Calculated properties

PET-OMat-S+D3(BJ) (machine-learned potential) predicts that Mg2CdO3 [C2/c] has a volume of 10.8 A^3/atom.
RPA@r2SCAN predicts that IrRe3 [Pm-3m] has an E_form of -0.10 eV/atom.
SevenNet-l3i5 (machine-learned potential) predicts that CsSrCO3F [P-6m2] (remark: without LO-TO splitting) has an ω_max(Γ) of 1396 cm^-1.
rev-vdW-DF2 gives 3R-LaCuO2 (-1.2% (0001) biaxial strain) (remark: doubtful: the differences between the cells may be largely numerical noise or rounding) a frequency of the lowest Γ-point optical mode (negative values denote imaginary frequencies) of 105.9 cm^-1.
DFT-PBEsol gives Ag2CdSnS2Se2 [Fmm2] a B_0 of 57 GPa.
DFT (r2SCAN) predicts that CaSnPbTe3 [Imm2] has a frequency of the lowest Γ-point optical mode (negative values denote imaginary frequencies) of -28.69 cm^-1, a relative permittivity ε_r (electronic contribution, averaged over directions) of 16.48 and a directionally averaged long-wavelength refractive index of 4.060.
PET-OMat-S (machine-learned potential) gives Lu2O2Te [P-3m1] (-0.5% (10-10) biaxial strain) a frequency of the lowest Γ-point optical mode (negative values denote imaginary frequencies) of 97.76 cm^-1.
DFT (r2SCAN) gives Lu3AgGa2 [P4/mmm] an electronic DOS in a window of about ±0.2 eV centered on the Fermi energy of 0.574 states/eV per atom.
r2SCAN+SOC gives WTa3C4 [Amm2] a volume of 13.6 A^3/atom.
DFT (r2SCAN) gives KAu2SbSe4 [I-42m] (remark: doubtful: it relaxed to a cell whose proportions differ from the given one's by over 8%) a frequency of the lowest Γ-point optical mode (negative values denote imaginary frequencies) of -55.02 cm^-1.
DFT (r2SCAN) gives ZrAgGe2 [P4/nmm] a frequency of the lowest Γ-point optical mode (negative values denote imaginary frequencies) of 75.40 cm^-1.
r2SCAN+D3(BJ) predicts that GeSSe [P3m1] (at the lattice parameters of HfSSe) has a mean NN distance of 2.541 angstrom and an average of the 6 shortest interatomic distances from the Ge site of 2.545 angstrom.